SrHOCl (11-20) surface (P6₃mc, #186), 4.1 Å film
functional: AM05
remark: doubtful: it includes the strain energy of another functional's geometry
surface energy: 0.47 J/m2

Sr₂SnS₃ (001) surface (C2/c, #15), 4.0 Å film
functional: optB88-vdW
remark: doubtful: it includes the strain energy of another functional's geometry
surface energy: 0.71 J/m2

Sc₅C (11-20) surface (R-3m, #166), 4.9 Å film
functional: MACE-MPA-0 (machine-learned potential)
surface energy: 1.35 J/m2

Y2CuSe (Cmcm), (100) surface, 3.9 Å film
functional: vdW-DF3-opt1
remark: doubtful: it includes the strain energy of another functional's geometry
surface energy: 1.34 J/m2

Hf₈Sn (100) surface (I4/mmm, #139), 9.5 Å film
functional: PET-OMat-S (machine-learned potential)
surface energy: 1.90 J/m2

Ti₂WB₂ (100) surface (P4/mbm, #127), 9.0 Å film
functional: GGA-PBEsol
surface energy: 3.70 J/m2

FeSi-type PtAl (001) surface, 7.3 Å film
functional: r²SCAN
surface energy: 1.53 J/m2

SnO (010) surface (P2₁2₁2₁, #19), 10.9 Å film
functional: HSE
surface energy: 0.47 J/m2

Mo3Ru5 (P-6m2), (11-20) surface, 6.8 Å film
functional: HISS
remark: doubtful: it includes the strain energy of another functional's geometry
surface energy: 3.11 J/m2

Hf4InGaN2 (P-6m2), (11-20) surface, 4.8 Å film
functional: r²SCAN
surface energy: 1.88 J/m2

Ga₂Al₃As₃Sb₂ (100) surface (Imm2, #44), 8.3 Å film
functional: LDA
remark: doubtful: it includes the strain energy of another functional's geometry
surface energy: 0.78 J/m2

SrAu₂Ag₂ (100) surface (I4/mmm, #139), 8.3 Å film
functional: SevenNet-l3i5 (machine-learned potential)
surface energy: 0.65 J/m2

SrIr2Si2 (I4/mmm), (100) surface, 12.3 Å film
functional: r²SCAN
surface energy: 1.71 J/m2

Mg₂Si (311) surface (Fm-3m, #225), 11.4 Å film
functional: N12
surface energy: 1.34 J/m2

SrSeO₃ (001) surface (P2₁/m, #11), 6.2 Å film
functional: PBEsol+D3(BJ)
remark: doubtful: it includes the strain energy of another functional's geometry
surface energy: 0.51 J/m2

Co₅Ni (10-10) surface (P-62m, #189), 11.1 Å film
functional: MEAM (force field)
surface energy: 2.04 J/m2